| crystal | symmetry | theory | peak power factor with holes [μW/(cm K²)] |
|---|---|---|---|
| MgTe | F-43m | a model fitted to full electron-phonon transport (PBEsol, on bands fitted to HSE06's, with spin-orbit coupling) | 7 |
| InSbS3 | Pnma | a model fitted to full electron-phonon transport (PBEsol, on bands fitted to HSE06's, with spin-orbit coupling) | 8.6 |